DFT results

| crystal | system | functional | remark | result |
|---|---|---|---|---|
| crystalline SiO2 in the α-cristobalite form, (101) face, with 4.9 F atoms/nm² | etch step (*O)3SiF + CF3(g) → (*O)2SiF• + *OCF3 (CF3• breaking the Si-O back bond, from the O side), periodic surface cell, 1.63 nm² in area | transition-state theory on r²SCAN+rVV10 | this method missed its lab check on barriers; semilocal DFT tends to lower or remove radicals' barriers | log10 of the rate per vacant site in s⁻¹ for barrier crossing from the gas phase, 1 Torr and 25 °C -49.0; log10 of the rate per vacant site in s⁻¹ for barrier crossing from the gas phase, 1 Torr and 250 °C -27.5; log10 of the rate per vacant site in s⁻¹ for barrier crossing from the gas phase, 1 Torr and 600 °C -15.8; log10 of the rate constant (s⁻¹) from the adsorbed state at 25 °C -42.2; log10 of the rate constant (s⁻¹) from the adsorbed state at 250 °C -19.4 |
| otherwise hydrogen-terminated Si(001) 2x1 surface with rebonded SB-type steps | reaction H2Se(g) → SeH* + H* (dissociative adsorption) at two neighbouring rebonded atoms at a step's foot (bare Si and bare Si), slab model with a 4.73 nm² lateral cell | transition-state theory on rev-vdW-DF2//r²SCAN+rVV10 | r2SCAN+rVV10 missed its lab check on barriers | log₁₀ of the rate of crossing the barrier from the gas, per free site, in s⁻¹, at p = 1 Torr and T = 600 °C 4.5; log₁₀ of the rate of crossing the barrier from the gas, per free site, in s⁻¹, at p = 1 Torr and T = 800 °C 4.3; log₁₀ of the rate of crossing the barrier from the gas, per free site, in s⁻¹, at p = 1 Torr and T = 1000 °C 4.1 |